Simulation summary

Task: estimate the PBE0-D3(BJ)//ωB97X-D3(BJ) result for dissociative electron attachment to gas-phase AlH₂(NCO) forming NCO⁻ and AlH₂ (remark: not checked against measurements).
Answer: 0 K thermochemical limit for the reaction 1.78 eV

Q: What does B2GP-PLYP-D3(BJ)//ωB97X-D3(BJ) give for the I⁻ + SiClI₂⁺ ion-pair channel of gas-phase SiClI₃ under electron impact (remark: not checked against measurements)?
A: The 0 K thermochemical limit for the reaction is 7.32 eV.

Q: What does CCSD(T)//ωB97X-D3(BJ) give for the gas-phase ion-pair formation e⁻ + GaMe2(PH3) → GaMe(PH3)⁺ + CH3⁻ + e⁻ (remark: not checked against measurements)?
A: The 0 K thermochemical limit for the reaction is 8.53 eV.

Task: estimate the CCSD(T)//ωB97X-D3(BJ) result for the gas-phase ion-pair formation e⁻ + MeCHO → HCO⁺ + CH3⁻ + e⁻ (parent molecule: acetaldehyde) (remark: not checked against measurements).
Answer: 0 K thermochemical limit for the reaction 11.62 eV

Task: estimate the ωB97M-V//ωB97X-D3(BJ) result for the reaction SiH₃(NCO)(g) + e⁻ → SiH₃⁺(g) + NCO(g) + 2e⁻ (remark: not checked against measurements).
Answer: 0 K thermochemical limit for the reaction 12.96 eV

Q: What does PBE0-D3(BJ)//ωB97X-D3(BJ) give for the dissociative attachment process e + MoCl₂I → Cl + MoClI⁻ in the gas phase (remark: not checked against measurements)?
A: The 0 K thermochemical limit for the reaction is 1.28 eV.

Q: What does PBE0-D3(BJ)//ωB97X-D3(BJ) give for the gas-phase ion-pair formation e⁻ + Ir(CO)(PMe3) → Ir(PMe3)⁻ + CO⁺ + e⁻ (remark: not checked against measurements; includes a large, rough spin-orbit shift; a ground state's spin is unsure)?
A: The 0 K thermochemical limit for the reaction is 16.42 eV.

Task: estimate the r2SCAN-D4//ωB97X-D3(BJ) result for the gas-phase ion-pair formation e⁻ + BMe2(PH3) → BMe2⁻ + PH3⁺ + e⁻ (remark: not checked against measurements).
Answer: 0 K thermochemical limit for the reaction 10.84 eV

Q: What does B2GP-PLYP-D3(BJ)//ωB97X-D3(BJ) give for the gas-phase electron-impact dissociative ionization BiO + e⁻ → Bi⁺ + O + 2e⁻ (remark: not checked against measurements; an atom's spin-orbit lowering may be too small)?
A: The 0 K thermochemical limit for the reaction is 11.00 eV.

Task: estimate the CCSD(T)//ωB97X-D3(BJ) result for the gas-phase dissociative ionization e⁻ + ZnEt(NMe2) → ZnEt⁺ + NMe2 + 2 e⁻ (remark: not checked against measurements).
Answer: 0 K thermochemical limit for the reaction 10.09 eV

Q: What does CCSD(T)//ωB97X-D3(BJ) give for the Mn(CO)₂ + H⁺ + 2e⁻ channel in the electron ionization of gas-phase MnH(CO)₂ (remark: not checked against measurements; a ground state's spin is unsure; spin-contaminated)?
A: The 0 K thermochemical limit for the reaction is 16.10 eV.

Q: What does PBE0-D3(BJ)//ωB97X-D3(BJ) give for the electron-impact fragmentation of GeH₂(OH₂) gas into the anion GeH₂⁻ and the cation H₂O⁺ (remark: not checked against measurements)?
A: The 0 K thermochemical limit for the reaction is 11.76 eV.

Task: estimate the ωB97M-V//ωB97X-D3(BJ) result for the gas-phase dissociative electron attachment e⁻ + GaClI → GaCl⁻ + I (remark: not checked against measurements).
Answer: 0 K thermochemical limit for the reaction 0.60 eV

Task: estimate the PBE0-D3(BJ)//ωB97X-D3(BJ) result for the gas-phase dissociative ionization e⁻ + ZnMe(dmae) → Zn(dmae)⁺ + CH3 + 2 e⁻ (dmae: 2-dimethylaminoethoxo) (remark: not checked against measurements).
Answer: 0 K thermochemical limit for the reaction 9.69 eV

Q: What does PBE0-D3(BJ)//ωB97X-D3(BJ) give for the gas-phase ion-pair formation e⁻ + Pt(MeCp)Me → PtMe⁻ + MeCp⁺ + e⁻ (remark: not checked against measurements; a ground state's spin is unsure)?
A: The 0 K thermochemical limit for the reaction is 8.92 eV.

Q: What does CCSD(T)//ωB97X-D3(BJ) give for the gas-phase dissociative electron attachment e⁻ + Te(SiH3)Cl → TeCl + SiH3⁻ (remark: not checked against measurements)?
A: The 0 K thermochemical limit for the reaction is 1.11 eV.